A neutral silver-site vacancy (V_Ag) (site 5 of 6) in BaAg10Zn2 (P-1, no. 2) (supercell of 26 atoms) was studied in r2SCAN+D4, where its density of states within about 0.4 eV of the Fermi energy equals 0.317 states/eV per atom.

Within r2SCAN+SOC, BaRu2Ge2(1 0 0) surface (Fddd, no. 70) (11.0 Å thick layer) is found to have a density of states within about 0.2 eV of the Fermi energy of 0.574 states/eV per atom.

Within LDA, WTi2VC4(0 1 0) surface (C2/m, no. 12) (7.5 Å thick layer) is found to have a density of states within about 0.2 eV of the Fermi energy of 0.463 states/eV per atom.

Within GGA-PBEsol, Mg2IrZn2(0 0 1) surface (C2/c, no. 15) (13.2 Å thick layer) is found to have a density of states within about 0.2 eV of the Fermi energy of 0.272 states/eV per atom.

Within TPSS, BaMgY2O5 (Immm, no. 71) is found to have a calculated energy gap of 3.07 eV.

Within r2SCAN+SOC, a scandium-on-tin substitution (Sc_Sn) in stannite Cu2CdSnSe4 (1 out of 4) (remark: doubtful: it includes the strain energy of another functional's geometry) is found to have a substitutional energy of -2.75 eV.

Fe8Co2Si(1 0 0) surface (C2/m, no. 12) (13.7 Å thick layer) was studied in HSE, where its E_vac − EF equals 4.12 eV.

Within rev-vdW-DF2, a neutral molybdenum-site vacancy (V_Mo) (next to 6 Mo and 2 Ti) in TiMo8 (I4/mmm, no. 139) (supercell of 27 atoms) is found to have a density of states within about 0.4 eV of the Fermi energy of 0.733 states/eV per atom.

Within PET-OMat-S (machine-learned potential), the (100) surface of YRu2GeSi (I4mm) (8.3 Å film) is found to have a specific surface energy of 2.01 J m⁻².

Within vdW-DF3-opt1, the (001) surface of RbAuCdS2 (Pcca) (13.9 Å film) (remark: doubtful: it includes the strain energy of another functional's geometry) is found to have a specific surface energy of 0.63 J m⁻².

InFe3Ir4O14 (R-3m) was studied in GGA-PBEsol (remark: not the ground state), where its atomic volume equals 10.6 Å3/atom.

Within r²SCAN, a titanium-on-scandium substitution (Ti_Sc) in ScZrRh2 (P4/mmm, no. 123) (1 out of 8) is found to have a unit cell dimension a of 4.628 angstrom, a lattice constant c of 3.186 angstrom, a mean dopant–neighbour distance over the 8 closest atoms of 2.730 angstrom and a per-atom volume change ΔV/V0 of -0.591 %.

Sc3RhCo2(1 0 1) surface (P4/mmm, no. 123) (11.8 Å thick layer) was studied in r²SCAN, where its specific surface energy equals 2.07 J m⁻².

HfZr4C4(1 0 1) surface (I4/m, no. 87) (11.8 Å thick layer) was studied in r2SCAN+SOC, where its density of states within about 0.2 eV of the Fermi energy equals 0.379 states/eV per atom.

Within r²SCAN, a neutral oxygen interstitial defect (O_i) in Ag3PSe4 (P-43n, no. 218) (supercell of 32 atoms) is found to have a maximum change in position of a host atom of 0.515 angstrom.

Within r²SCAN, La2PdN2 (I4/mmm) is found to have a G_Hill of 53.48 GPa, a polycrystalline Young's modulus (Hill) of 139.1 GPa, a Poisson's ratio (Voigt–Reuss–Hill average) of 0.301, a longitudinal sound velocity vl (polycrystalline) of 4.948 km s⁻¹, a S-wave velocity of the polycrystalline material of 2.642 km s⁻¹ and an elastic Debye temperature θD of 336.1 K.

Within r2SCAN+D3(BJ), Hf substituting for Sn in NbV2Sn2S10 (P-3m1) (1 in 6) is found to have a unit cell dimension a of 3.464 angstrom, a lattice constant c of 29.03 angstrom, a mean dopant–neighbour distance over the 6 closest atoms of 2.522 angstrom and a per-atom volume change ΔV/V0 of -0.043 %.

Ba2SrNBi (P4/mmm, no. 123) was studied in HSE, where its calculated energy gap equals 0.27 eV.

Within BLYP, Zn4SSeTe2 (R3m, no. 160) is found to have a calculated maximum gap around the Fermi energy of 0.408 eV and a calculated gap between the highest occupied and lowest unoccupied levels of 0.408 eV.

Within r²SCAN, a neutral tungsten-site vacancy (V_W) in NbWSi2C4 (P3m1, no. 156) (32-atom supercell, referenced to the pure elements) is found to have a formation enthalpy of 1.97 eV.

Measurements on Cd0.8Zn0.2Te (alloy, F-43m) find an optical gap of 1.57 eV (300 K, transmission cut-on energy, optical transmission). Cd4ZnTe5 (I-4, no. 82) was studied in HSE, where its calculated smallest direct gap equals 1.603 eV.

The (110) surface of Hf3ZnO (Cmcm) (9.6 Å film) was studied in r2SCAN+D3(BJ)-ATM, where its specific surface energy equals 2.28 J m⁻².

A neutral hafnium antisite on the tin site (Hf_Sn) in HfSn2GeO8 (Cmmm, no. 65) (supercell of 24 atoms) was studied in GGA-PBEsol, where its calculated maximum gap around the Fermi energy equals 2.103 eV and its calculated gap between the highest occupied and lowest unoccupied levels equals 2.103 eV.

NpAsS (P4/nmm, no. 129) was studied in PET-OMat-S (machine-learned potential), where its atomic volume equals 20.1 Å3/atom.

Ba2IrPdIn4(0 1 0) surface (Amm2, no. 38) (6.8 Å thick layer) was studied in r²SCAN, where its ⟨dNN⟩ equals 2.804 angstrom, its film thickness measured between the outermost atomic centers equals 5.108 angstrom and its shortest interatomic distance equals 2.686 angstrom.

Within HSE, In substituting for Zn (site 2 of 2) in BeHgZn2Te4 (I-4) (1 in 10) is found to have a calculated maximum gap around the Fermi energy of 1.668 eV and a calculated gap between the highest occupied and lowest unoccupied levels of 0.000 eV.

Pt substituting for V in V (Im-3m) (3.12% Pt) was studied in HSE, where its density of states within about 0.4 eV of the Fermi energy equals 1.083 states/eV per atom.

Within HSE12s, a cadmium-on-magnesium substitution (Cd_Mg) in MgLa2Pd3As4 (P-4m2, no. 115) (1 out of 4) is found to have a density of states within about 0.4 eV of the Fermi energy of 0.277 states/eV per atom.

Within HSE12s, ZrCu2Zn(1 1 0) surface (Fm-3m, no. 225) (4.3 Å thick layer) is found to have an E_vac − EF of 3.97 eV.

Within r2SCAN+SOC, the (110) surface of Au3AgCu2 (P4/mmm) (8.0 Å film) (remark: doubtful: it includes the strain energy of another functional's geometry) is found to have a specific surface energy of 1.25 J m⁻².

A neutral hydrogen interstitial defect (H_i) in NaFeS2O8 (C2/m, no. 12) (36-atom supercell, referenced to the pure elements) was studied in r2SCAN+rVV10 (remark: not the ground state), where its formation enthalpy equals -0.41 eV.

Within rev-vdW-DF2, Nb2Pt2S4TeSe3 (P1, no. 1) (remark: doubtful: it relaxed to a cell whose proportions differ from the given one's by over 8%) is found to have a ΔHf of -0.64 eV/atom.